First-principles data

rhodium aluminide (RhAl) [Pm-3m], substitutional F on the Al site / RPBE (remark: not checked against measurements) / relative formation energy of F (most stable site = 0) under extreme Rh-rich conditions, at which a native defect forms at no energy cost 0.00 eV / relative formation energy of F (most stable site = 0) under extreme Al-rich conditions, at which a native defect forms at no energy cost 2.74 eV / formation energy relative to the most stable F site, at the midpoint of the chemical potential range 1.23 eV
dinickel silicide (Ni<sub>2</sub>Si) [Pnma], off-center substitutional F at the Ni site, the 4c Ni site whose nearest neighbor is Si at 2.29 Å / PBEsol (remark: not checked against measurements) / relative formation energy of F (most stable site = 0) under extreme Ni-rich conditions, at which a native defect forms at no energy cost 0.70 eV / relative formation energy of F (most stable site = 0) under extreme Si-rich conditions, at which a native defect forms at no energy cost 0.00 eV / formation energy relative to the most stable F site, at the midpoint of the chemical potential range 0.00 eV